[DFT (PBEsol)] Ir2Co2NiAl5, (110)-oriented film, t_film ≈ 8 Å, surface ∥ parent {101}_tet, Pt replacing the outermost Al: density of states within about 0.2 eV of the Fermi level = 0.653 states/eV per atom, spin polarisation near the Fermi level = -20.04 %, largest spin moment on one atom = 1.230 μB
[DFT (PBEsol)] V5Se2S2 (space group C2/m), neutral S antisite on the Se site, 27 atoms/cell: density of states within about 0.4 eV of the Fermi level = 0.671 states/eV per atom
[vdW-DF-cx] NbCoP (space group Pnma): density of states within about 0.4 eV of the Fermi level = 0.724 states/eV per atom
[PET-OMat-S (machine-learned potential)] Y2PdAs2 (space group P63mc): elastic constant C44 = 50.88 GPa, Poisson's ratio (Hill average) = 0.297, longitudinal speed of sound in a polycrystal = 4.636 km/s, transverse speed of sound in a polycrystal = 2.490 km/s, elastic Debye temperature = 294.8 K
[DFT-LDA] Sc5As4Se (space group I4/m), (110) surface, 18.1 Å film: work function = 4.03 eV
[r²SCAN+D3(BJ)] In3GaAsSb3 (space group R3m), (11-20) facet, d_slab = 8.9 Å: calculated smallest direct gap = 1.054 eV
[DFT-LDA] CaFeIrP2 (space group I-4m2), neutral P antisite on the Fe site, vs. pure elements, 25 atoms/cell (remark: doubtful: it includes the strain energy of another functional's geometry): defect formation energy = 2.46 eV
[DFT-LDA] hexagonal Sb2Te (space group P-3m1): density of states within about 0.4 eV of the Fermi level = 0.159 states/eV per atom
[DFT (PBEsol)] W2C (space group P-31m), Cr substituting for W, 1 in 18: substitution energy = 0.01 eV
[r2SCAN meta-GGA] MgScS2 (space group R-3m), (11-20) facet, d_slab = 9.0 Å: work function = 2.95 eV
[v2-sregTM] Hf2PtAu, (001)-oriented film, around 13 Å in thickness, indices relative to the ordered structure's axes: calculated band gap = 0.00 eV
[HSE06 hybrid DFT] Tl2MnSiSe4 (space group I-42m), (100) surface, 11.9 Å film (remark: not the ground state): ionization energy = 6.03 eV